Computed values

At the DFT (r2SCAN) level, a neutral Ga vacancy (site 1 of 5) in Ga5AlN6 [Pm] (24-atom cell, from the pure elements) shows a ΔEf of 7.19 eV.
At the DFT-PBEsol level, the Ni8InSn2(001) surface [Immm] (16.4 Å thick layer) shows a γ_surf of 2.06 J/m^2.
According to DFT (r2SCAN), P incorporated on the O sublattice in RbAgO2 [C2/c] (1 in every 16 substituted) has a theoretical largest gap near EF of 1.319 eV and a theoretical E_gap (HOMO-LUMO) of 1.319 eV.
At the DFT-PBEsol level, the PtSbSe(100) surface [Pmn21] (10.2 Å thick layer) shows a D(E) averaged from about 0.2 eV below to about 0.2 eV above EF of 0.431 states/eV per atom.
At the DFT-PBEsol level, CaYIr2Ga [Imm2] shows a bulk modulus K of 118 GPa.
According to hybrid DFT (HSE06), Ir substituting for Ti (3-fold site) in Ti8C5 [R-3m] (1 in 16) (remark: doubtful: it includes the strain energy of another functional's geometry) has a substitutional energy of 0.94 eV.
According to EAM (force field), CoNi3Cu4 [Fmm2] has a bulk modulus K of 131 GPa.
According to vdW-DF-cx, NaCd2InS4 [Cm] has a ΔHf of -0.81 eV atom⁻¹.
At the MACE-MPA-0 (machine-learned potential) level, a neutral missing Fe atom (next to 4 Fe, 6 Ni and 2 Pd) in Fe6PdNi5 [Cmmm] (36-atom supercell, referenced to the pure elements) shows a ΔEf of 1.41 eV.
According to optB88-vdW, Hf3Se4Te2 [C2/m] (remark: doubtful: it includes the strain energy of another functional's geometry) has a ΔHf of -1.26 eV atom⁻¹.
At the hybrid DFT (HSE06) level, the Ca4La2As3O2(101) surface [I4/mmm] (8.9 Å thick layer) (remark: doubtful: it includes the strain energy of another functional's geometry) shows a γ_surf of 0.79 J/m^2.
According to hybrid DFT (HSE06), Ta2Pd [P4/nmm] has a D(E) averaged from about 0.4 eV below to about 0.4 eV above EF of 0.633 states/eV per atom.
According to DFT (LDA), the Pb4SnTe5(110) surface [I4/mmm] (9.6 Å thick layer) (remark: doubtful: it includes the strain energy of another functional's geometry) has a γ_surf of 0.33 J/m^2.
At the DFT (LDA) level, Ti4SiC2 [Cmcm] shows a volume per atom of 12.1 Å³/atom.
At the vdW-DF-C09 level, a neutral missing Sn atom in SnGa2O4 [Ama2] (42-atom supercell, referenced to the pure elements) (remark: doubtful: it includes the strain energy of another functional's geometry) shows a ΔEf of 4.10 eV.
According to LAK, Hg3Zn3Se4Te2 [Cm] has a theoretical largest gap near EF of 0.514 eV and a theoretical E_gap (HOMO-LUMO) of 0.514 eV.
According to hybrid DFT (HSE06), the (110) surface of NbCo3Al2 [P4/mmm] (7.8 Å film) has an E_vac − EF of 4.53 eV.
At the DFT-PBEsol level, YInSe3 [P21/m] shows a polycrystalline shear wave velocity of 1.394 km/s and a θD^el of 151.0 K.
According to rev-vdW-DF2, the Sr2AlO4(001) surface [I4/mmm] (18.7 Å thick layer) has a theoretical bandgap of 0.00 eV.
According to DFT-PBEsol, the PbCd2SeTe2(010) surface [Cm] (9.0 Å thick layer) has an E_vac − E_VBM of 4.97 eV.
At the PET-MAD-S 1.6 (machine-learned potential) level, the CaZn2Sb2(10-11) surface [P-3m1] (13.6 Å thick layer) shows a γ_surf of 0.41 J/m^2.
According to hybrid DFT (HSE06), CdHgZn2Sn4Sb8 [C2] has a theoretical bandgap of 0.00 eV.
According to hybrid DFT (HSE06), the ordered Mg0.2Hg0.4Zn0.4Te(100) surface [I-4m2] (6.7 Å thick layer) has a theoretical bandgap of 1.66 eV.
At the SOGGA level, AgAu3Hg4Se2S2 [P1] (remark: doubtful: it includes the strain energy of another functional's geometry) shows an AgAu3Hg4S4–AgAu3Hg4Se4 mixing energy (P-1 endmembers as reference) of 1.014 meV/atom.
According to DFT (r2SCAN), Zn incorporated on the Fe sublattice in cubic perovskite SrFeO3 [Pm-3m] (1 in every 8 substituted) has an a-axis length of 3.831 Å, a mean distance between the dopant and its 6 nearest neighbours of 2.031 Å and a relative change in volume per atom of 0.394 %.
At the MACE-MPA-0 (machine-learned potential) level, BaZrN2 [P4/nmm] shows a volume per atom of 18.8 Å³/atom.
At the DFT (r2SCAN) level, Nb4RhPt3 [P4/mmm] shows a D(E) averaged from about 0.4 eV below to about 0.4 eV above EF of 0.666 states/eV per atom.
At the r²SCAN+D3(BJ)-ATM level, the Sc5S2(001) surface [C2/c] (6.2 Å thick layer) shows a theoretical bandgap of 0.00 eV.
According to HISS, the HfZr2Ru3(10-10) surface [P-3m1] (3.9 Å thick layer) (remark: doubtful: it includes the strain energy of another functional's geometry) has a γ_surf of 2.94 J/m^2.
According to optB86b-vdW, Hf incorporated on the Y sublattice in YRh2GaSi [P4/nmm] (1 in every 8 substituted) (remark: doubtful: it includes the strain energy of another functional's geometry) has a substitutional energy of 0.92 eV.
According to DFT (LDA), vanadium incorporated on the Sb sublattice in famatinite-type Cu3SbSe4 (1 in every 4 substituted) (remark: doubtful: it includes the strain energy of another functional's geometry) has a substitutional energy of -1.03 eV.
According to r²SCAN+D3(BJ), a 2D sheet of TaMoS2Se2 [P2/m] (2-layer slab) has an E_vac − EF of 5.62 eV.